gaseous bis(benzene)molybdenum (Mo(C6H6)2), C atom (bonded to H, 2 C and Mo; one of 12 alike), isolated gas-phase molecule / r2SCAN ΔSCF on r2SCAN+rVV10 geometries (remark: its lab check passed, but lacked some of these elements) / C 1s core ionization energy (vacuum-level reference, calibrated using one measured peak) 289.95 eV / carbon 1s core-electron binding energy shift (ΔCEBE) from C bonded to 4 H in gaseous CH4 -0.89 eV / initial-state part of BE(C 1s) − BE(1s of C bonded to 4 H in CH4 gas) 0.98 eV / final-state component ΔE_final of the C 1s shift from C bonded to 4 H in CH4 gas -1.87 eV
the reaction MoO2Br2* → MoO2Br* + Br* on Mo(110) precovered with 10.7 NH per nm², 1.12 nm² cell / harmonic transition-state theory on RPBE//rev-vdW-DF2 (remark: the barrier may be far too high, as the path may not begin at the reactant's lowest pose; the saddle has no imaginary mode on a rigid slab; the layer rearranges into a higher form than its reference, and a lower one may exist; may be too fast, as any rise to the separated fragments isn't counted) / log10(reaction probability per collision from the gas) at 300 °C, site blocking by the layer ignored -9.5
rhodium aluminide [Pm-3m], freestanding 0.74-nm-thick (100)-oriented thin film, conduction along [010] at 300 K, 5 layers of atoms, each face ending in aluminum / DFT (r2SCAN) (remark: not checked against measurements; magnetic here, unlike the bulk, perhaps spuriously; functionals differ widely on its moments) / Sharvin conductance per unit width 7.28 G₀/nm / ballistic conductance per unit area 0.758 ×10¹⁵ S/m² / Sharvin conductance per unit area relative to the bulk value 1.62 / σ/σ_bulk (same constant τ) 0.964 / relative contribution of the higher-conductance spin channel to the ballistic conductance 50 %
Zr-substituted anatase TiO2 (1 Zr on Ti sites per 8 formula units), (101) film at +2% biaxial strain, space group P1, the ideal anatase cell's axes / PBEsol on r2SCAN+rVV10 geometries (remark: not checked against measurements) / mean Born effective charge Z*_aa of Ti 6.63 e / avg. Ti Born effective charge (BEC, bb component) 6.14 e / average Born effective charge of Ti along the c axis 5.53 e / mean Born effective charge Z*_aa of Zr 6.03 e / avg. Zr Born effective charge (BEC, bb component) 5.74 e / average Born effective charge of Zr along the c axis 5.83 e
wurtzite Al0.75Sc0.25N with Y on 4.17% of the cation sites, stress-free, one quasi-random Al34Sc12Y2N48 cell, uniform polarization reversal through the layered hexagonal structure / DFT (PBEsol) (remark: the same calculation in r2SCAN+rVV10 missed its lab check; real films switch at far lower fields) / intrinsic coercive field from the maximum slope of the switching path, forward 13.6 MV/cm / E_c,int from the path's maximum slope, backward direction 13.0 MV/cm
free-standing (10-11) film of 2 cation layers cut from hexagonal (P-3m1) La2O3, 3.9 x 3.9 x 6.1 Å reference cell for hkl, uncovered surfaces / r2SCAN+rVV10 (remark: this method missed its lab check; the film left that phase as it relaxed, and what it became depends on the search) / percent change in the distance between cation planes 1 and 2 with respect to the bulk (counting inward from each surface and averaging the two) -80.0 %
clean Ir(111), reaction HfCl4 → HfCl3* + Cl* (dissociative adsorption), 1.02 nm² surface cell / RPBE//r2SCAN+rVV10 (remark: r2SCAN+rVV10 missed its lab check on barriers; the saddle may be that of another motion) / forward reaction barrier from the adsorbed state 0.47 eV / saddle-point energy relative to the separated reactants 0.56 eV / E_a,rev 0.29 eV / overall activation energy, largest rise from any state to a later one 0.56 eV
OH-terminated amorphous Al2O3 (7.2 OH nm⁻²), reaction [C2H3O2]* + WF6 → F* + [C2H3O2]WF5* at a full inhibitor layer of acetic acid (bound by AcOH + OH* → C2H3O2* + H2O; 5.4 per nm²), less one molecule per cell,, at a gas pressure of 10 Pa, in a 1.11 nm² simulation cell / transition-state theory on r2SCAN+rVV10 (remark: not checked against measurements; one patch of a glass that a learned potential made; the reference layer relaxed to a lower form; the slab has a lower form; with estimated vibrations) / log10 of the pre-exponential factor for the reaction from the adsorbed state in s⁻¹ at 400 °C 11.0 / log10 of the first-order rate constant for reaction of the adsorbed species, in s⁻¹, at 400 °C 6.1
a-In–Ga–Zn–O with cation ratio In:Ga:Zn = 1:2:1, Ga atom (bonded to 5 O; 3.10 Å from the defect) at an O vacancy (charge 0; the missing O was bonded to 2 Ga and 1 Zn; nearest metals Zn at 1.6 Å, Ga at 1.6 Å, Ga at 1.6 Å, Ga at 3.1 Å and Ga at 3.3 Å) / DFT (r2SCAN) (remark: not checked against measurements; a learned potential made the glass; with the core hole its sign may differ) / initial-state ΔBE(Ga 1s) vs. the Ga mean in the defect-free film 0.16 eV / initial-state Ga 1s core-level shift (CLS) from the same atom's binding energy in the pristine structure -0.02 eV
gas-phase dissociative electron attachment e⁻ + tBuNH2 → tBu⁻ + NH2, parent molecule: tert-butylamine / ωB97M-V//ωB97X-D3(BJ) (remark: not checked against measurements) / thermochemical threshold at 0 K 3.73 eV
Al5W [P6322], 0.2 at.% Al-rich / r2SCAN + transition-state theory with r2SCAN vibrations (remark: this method missed its lab check on diffusion in compounds; a lower path may exist) / E_a of W net-transport diffusivity (not tracer) at 300 °C, ⊥ c 5.17 eV / log10 of the mass-transport (not tracer) diffusion coefficient of W in cm²/s at 100 °C in the basal plane -72.0 / log10 of the mass-transport (not tracer) diffusion coefficient of W in cm²/s at 300 °C in the basal plane -47.6 / log10 of the mass-transport (not tracer) diffusion coefficient of W in cm²/s at 400 °C in the basal plane -40.9 / basal-plane Arrhenius prefactor of the net-transport diffusivity of W, not tracer 0.007 cm²/s / V_a of basal-plane D_W (net-transport diffusivity, not tracer) 1.07 atomic volumes
Σ19 (116)[1-10] symmetric tilt grain boundary in rock-salt MgO / DFT (r2SCAN) / largest interstitial void radius, measured to the nearest nucleus 2.62 Å
gaseous SbCl2(SH), name: dichloro(sulfanyl)antimony / ωB97X-D3(BJ) / vibrational zero-point energy 0.322 eV / harmonic wavenumber of the lowest-frequency vibration 104 cm^-1 / highest harmonic frequency 2752 cm^-1
[In(CN)(H2O)6]2+ (solvent: water), pentagonal bipyramidal, singlet, ligand bound by 1 C; ligand, in any protonation state: cyanide / ωB97M-V/SMD//B3LYP-D4 with no outer waters / highest occupied molecular orbital (HOMO) energy -12.099 eV / lowest unoccupied MO energy (orbital may be spatially diffuse) 0.075 eV / continuum solvation energy -1032.9 kJ mol⁻¹ / dipole moment μ about the centre of mass 16.87 D
3C-silicon carbide [F-43m], B interstitial / DFT (r2SCAN) / boron Bader net charge at a total defect charge of +3 1.77 e / boron Bader net charge at a total defect charge of +2 1.38 e / boron Bader net charge at a total defect charge of +1 0.79 e
methylated a-SiO2 (SiOCH model) with 2.8 Si-CH3 and 1.4 OH per nm², reaction [C5H9O2]* + Ru(EtCp)2 → EtCp* + [C5H9O2]Ru(EtCp) (Ru(EtCp)2 = bis(ethylcyclopentadienyl)ruthenium) at a full inhibitor layer of pivalic acid (bound by tBuCOOH + OH* → C5H9O2* + H2O; 0.7 per nm²), at a gas pressure of 10 Pa, in a 1.45 nm² simulation cell / transition-state theory on r2SCAN+rVV10 (remark: not checked against measurements; a higher saddle may lie on the way; from a constrained structure, not a true saddle; one patch of a glass that a learned potential made; the slab may have a lower form; with estimated vibrations) / log10 of the net rate per site in s⁻¹ at 150 °C, ignoring competing reactions -43.7 / log10 of the net rate per site in s⁻¹ at 250 °C, ignoring competing reactions -35.6 / log10 of the net rate per site in s⁻¹ at 350 °C, ignoring competing reactions -30.0
tetragonal (P42/nmc) Hf0.5Zr0.5O2 with Si on 3.12% of the cation sites and uncompensated vacancies on 3.12% of the O sites, stress-free, one quasi-random Zr16Hf15SiO62 cell / DFT (PBEsol) (remark: not checked against measurements) / min(a_pc, b_pc, c_pc) 5.043 Å / length of the middle pseudocubic axis 5.050 Å / longest pseudocubic lattice constant 5.151 Å
wurtzite Al0.75Sc0.25N:Hf with 6.25% cation-site substitution and 2.08% of cation sites vacant for charge compensation, zero stress, one Al32Sc12Hf3N48 special quasirandom structure (SQS), single-domain / DFT-LDA (remark: not checked against measurements) / e33 3.03 C m⁻² / e31 -0.76 C m⁻² / e15 -0.23 C m⁻² / substrate-clamped piezoelectric coefficient (e31,f) -2.80 C m⁻²
clean (100)-oriented TiN surface, bis(ethylcyclopentadienyl)ruthenium adsorbed on a full inhibitor layer of thiophene (bound by thiophene → C4H3S* + ½ H2; 3.9 per nm²), 1.78 nm² supercell / transition-state theory on optB88-vdW//r2SCAN+rVV10 (remark: not checked against measurements; with estimated vibrations) / E_a(molecular desorption, 250 °C) in the Arrhenius rate law 1.00 eV / log10 of the rate coefficient for molecular desorption in s⁻¹ at 150 °C 6.3 / log10 of the rate coefficient for molecular desorption in s⁻¹ at 250 °C 8.6 / log10 of the rate coefficient for molecular desorption in s⁻¹ at 350 °C 10.1
adsorbed COS on bare Cu(111), molecularly adsorbed at 1.14 per nm² / rev-vdW-DF2 (remark: at best metastable, as a reacted form is lower in r2SCAN+rVV10) / closest bonding distance of adsorbate S to surface Cu 2.56 Å
low-density amorphous InGaZnO4 (5.24 g/cm³), O atom (bonded to 2 In and 1 Zn; 3.95 Å from the defect) at interstitial H (charge -1; as a hydroxyl; nearest metals Zn at 2.4 Å, Zn at 2.4 Å, Ga at 2.7 Å, In at 3.0 Å and Zn at 3.4 Å) / DFT (r2SCAN) (remark: not checked against measurements; a learned potential made the glass; metals trap two of the electrons, and in HSE06 such forms are almost never as stable as charge +1; includes a lasting rearrangement of the glass; without the cell's charged background, about 0.2 eV higher per unit of positive charge; with the core hole its sign may differ) / initial-state ΔBE(O 1s) vs. the O mean in the defect-free film -0.47 eV / initial-state O 1s core-level shift (CLS) from the same atom's binding energy in the pristine structure -0.25 eV
gas-phase dissociation ZrF2(NMe2)2 → ZrF2(NMe2) + NMe2 / PBE0-D3(BJ)//ωB97X-D3(BJ) (remark: not checked against measurements) / ΔE_diss(0 K) 3.62 eV
aqueous reaction of H3PO4 with B(OH)2-OSi(OH)3 (a model cluster for borosilicate glass) that breaks the B–O bond, explicit solvation by 3 further H2O, 1 mol dm⁻³ etchant, associative mechanism as an alternative to the lowest route found / DLPNO-CCSD(T)/CBS//B3LYP-D4 plus ωB97M-V/SMD solvation (remark: this method missed its lab check) / Gibbs free energy of activation ΔG‡ at 25 °C for the greatest climb from the reactants or any previously reached minimum 62.5 kJ mol⁻¹
gaseous SiHFI2, name: fluorodiiodosilane / ωB97X-D3(BJ) / I-Si-I bond angle 111 deg
an isolated pair of neutral Ge and W atoms, lowest electronic state found, relative to the separate atoms / scalar-relativistic CCSD(T) (remark: not checked against measurements; lacks spin-orbit coupling, which matters here) / V(r = 1.8 Å) 2.028 eV / V(r = 2 Å) -1.429 eV / V(r = 2.2 Å) -2.604 eV
a-InZnO (In:Zn = 1:3), Zn atom (bonded to 5 O; 3.12 Å from the defect) at an O vacancy holding two H (charge 0; as two H on metals; the missing O was bonded to 1 In and 3 Zn; nearest metals Zn at 1.9 Å, Zn at 2.1 Å, Zn at 2.2 Å, In at 2.3 Å and Zn at 3.0 Å) / HSE06 on r2SCAN geometries (remark: such values missed their lab check; a learned potential made the glass) / ⁶⁷Zn C_Q 35.7 MHz
bare amorphous HfO2 surface, etch step SOCl2(g) → Cl (on 1 Hf) + SOCl (on 1 Hf and 1 O) (SOCl2 breaking its S-Cl bond), 1.19 nm² surface cell / ωB97M-V//r2SCAN+rVV10 (remark: not checked against measurements; one patch of a glass that a learned potential made) / intrinsic barrier from the adsorbed state 0.45 eV / transition-state energy vs. reactants at infinite separation -0.99 eV / reverse reaction barrier 2.16 eV
gas-phase reaction MgCpMe → MgCp + Me / a collision-limit estimate on ωB97M(2)//PBE0-D3(BJ) (remark: not checked against measurements) / maximum possible log10 k∞ at 200 °C, k∞ in s⁻¹ -11.7 / maximum possible log10 k∞ at 300 °C, k∞ in s⁻¹ -6.5 / maximum possible log10 k∞ at 400 °C, k∞ in s⁻¹ -2.9
gaseous SiH2Br, name: bromosilyl radical / PBE0-D3(BJ)//ωB97X-D3(BJ) (remark: not checked against measurements) / vertical ionization potential 8.76 eV / electron affinity (vertical) 1.17 eV / AEA 1.90 eV / VDE of the anion 2.51 eV
Cl on O's site in amorphous Ga-Zn oxide (Ga:Zn = 1:2), at an O site originally bonded to Ga at 1.85 Å, Zn at 1.97 Å, Zn at 2.02 Å, Zn at 2.12 Å, Fermi level at the conduction band minimum, against ½Cl2 and ½O2 / DD-PBE0 (remark: a learned potential made the glass; not checked against measurements; one site in one model; the ion has left its site, so it's more like an interstitial near a neutral vacancy) / defect formation energy, q = -1 1.58 eV
the reaction Nb(CO)* → Nb* + CO* on Si-terminated NbSi2(10-12) / harmonic transition-state theory on rev-vdW-DF2 (remark: this method missed its lab check on barriers; the surface itself rearranges) / log10 of the forward rate constant in s⁻¹ at 200 °C 4.8 / log10 of the forward rate constant in s⁻¹ at 300 °C 6.4 / log10 of the forward rate constant in s⁻¹ at 400 °C 7.5 / log10(k_rev/s⁻¹) at 300 °C, per site at unit coverages 9.9
amorphous In-Ga-Zn oxide (In:Ga:Zn = 2:1:2), O atom (bonded to 3 In and 1 Zn; 3.92 Å from the defect) at interstitial H (charge -1; as H on metal; nearest metals In at 1.8 Å, In at 2.0 Å, In at 3.0 Å, Ga at 3.0 Å and Zn at 3.2 Å) / DFT (r2SCAN) (remark: not checked against measurements; a learned potential made the glass; usually not the lowest form at this charge; without the cell's charged background, about 0.2 eV higher per unit of positive charge; with the core hole its sign may differ) / initial-state ΔBE(O 1s) vs. the O mean in the defect-free film 0.01 eV / initial-state O 1s core-level shift (CLS) from the same atom's binding energy in the pristine structure -0.10 eV